Calculated properties

formula & space group & method & result \\
\hline
Co2MoGa & P4/mmm & r2SCAN & ρλ along the worst axis 17.8 ×10⁻¹⁶ Ω m² \\
Ge2La2Y & P4/mbm, no. 127 & r2SCAN & ρλ along the worst axis 87.8 ×10⁻¹⁶ Ω m²; current spin polarisation P 60 % \\
Ni5Rh4V4 & I4/m, no. 87 & r2SCAN & ρλ along the worst axis 20.1 ×10⁻¹⁶ Ω m² \\
Ag2CaZn4 & I4/mmm, no. 139 & r2SCAN & ρλ along the worst axis 15.5 ×10⁻¹⁶ Ω m² \\